Simulation summary

Formula & Symmetry & Case & Theory & Result \\
\hline
vanadium aluminum carbide V$_2$AlC & - & slab model of the (11$\bar{2}$0) surface, approximately 7 Å thick, indexed in the ordered unit cell, with Si on the outermost Al sites & HSE06 & WF 3.72 eV \\
Ge2ZrF8 & C2/m & sheet, 1 layer & LDA & ionization potential (IP) 7.26 eV \\
strontium palladium bismuth antimonide Sr$_3$Pd$_4$Bi$_2$Sb$_2$ & P$\bar{3}$m1 & Pb$_{\mathrm{Bi}}$, 1 of 8 replaced & PET-OMat-S (machine-learned potential) & energy of substitution -0.05 eV \\
Li$_2$PbGeS$_2$Se$_2$ & P2 & - & PBEsol & average volume per atom 21.8 Å³ per atom \\